First-principles data

Cu2Mn3O8 (C2/m) | r2SCAN+U | ρ_calc 5.32 g cm⁻³ | energy above the convex hull of competing phases 12 meV atom⁻¹ [measured: density = 5.23 g/cm³ (monoclinic, single crystal, directly measured density, not X-ray)]
W3TeS5 (Cmc21) | r2SCAN+rVV10 | formation energy -0.76 eV/atom